Calculated properties

Ca₂Pt₂Ga (#2) | PBEsol | density of states N(E) averaged over approximately E_F ± 0.4 eV: 0.359 states/eV per atom
BeCu₂SiTe₄ (#121), substitutional Bi on the Te site (Bi(Te)), 1 out of 16 | MACE-MPA-0 (machine-learned potential) | substitutional energy: 1.17 eV
(1 0 0) BeZnS₂ surface (#33), d_slab = 9.3 Å | HISS | electron affinity: 2.41 eV
BaMo2F8 (Immm), (010) surface, 4.2 Å film | HSE06 (remark: not the ground state) | maximum site-projected spin moment: 1.959 μB
Hf₂Fe₂Zn (#127), substitutional Co on the Fe site (Co(Fe)), 1 out of 12 | r2SCAN | density of states N(E) averaged over approximately E_F ± 0.4 eV: 0.737 states/eV per atom | spin polarisation of the electronic states near the Fermi level: -6.52 % | maximum site-projected spin moment: 1.944 μB
(0 1 0) ordered In₀.₆Al₀.₄As₀.₈Sb₀.₂ surface (#44), d_slab = 8.5 Å | WC (remark: doubtful: it includes the strain energy of another functional's geometry) | surface energy γ: 0.62 J/m²
LaPtSn₂ (#11), substitutional Bi on the Sn site (Bi(Sn)) (site 1 of 3), 1 out of 16 | HSE12s | density of states N(E) averaged over approximately E_F ± 0.4 eV: 0.291 states/eV per atom
ordered BeSn₀.₅Si₀.₅As₂ (#82) | r2SCAN | stiffness matrix element C33: 127.4 GPa | stiffness matrix element C44: 64.52 GPa | VRH Poisson's ratio: 0.214 | speed of sound (longitudinal, polycrystalline): 5.588 km s⁻¹ | polycrystalline shear wave velocity: 3.371 km s⁻¹ | elastic Debye temperature θ_D: 404.8 K
MgZrTiO₅ (#36) | evGW@r2SCAN | calculated maximum bandgap in the neighbourhood of the Fermi energy: 6.482 eV | calculated energy of the lowest unoccupied state relative to the highest occupied state: 6.482 eV
ordered In₀.₅Ga₀.₅As₀.₅P₀.₅ (#1) | r2SCAN | ΔE_f: -0.34 eV atom⁻¹
Rb₂FeSe₂O₆ (#166), substitutional In on the Fe site (In(Fe)), 1 out of 4 | M08-HX | calculated energy of the lowest unoccupied state relative to the highest occupied state: 2.111 eV | total spin magnetic moment of the cell: 11 μB | maximum site-projected spin moment: 3.768 μB
luzonite (Cu₃AsS₄), substitutional Ge on the Cu site (Ge(Cu)) (site 1 of 2), 1 out of 12 | HSE06 | density of states N(E) averaged over approximately E_F ± 0.4 eV: 0.096 states/eV per atom